Computed values

La-doped tetragonal (P42/nmc) Hf0.5Zr0.5O2 with La on 6.25% of cation sites and compensating vacancies on 1.56% of O sites, Hf15Zr15La2O63 SQS supercell, one configuration, matched to the polar phase's (111) plane at -3% biaxial strain, own lowest-energy orientation | r²SCAN+rVV10 (remark: the tetragonal cell is distorted, and is tetragonal only on average) | mean Bader charge of La 2.16 e | mean Bader charge of Hf 2.72 e | mean Bader charge of Zr 2.68 e | mean Bader charge of O -1.35 e